## InAl2N3 in P63mc, no. 186, shear strain of +2.25% between the [1-100] and [0001] directions
HSE06@PBE results
calculated minimum vertical band gap: 2.436 eV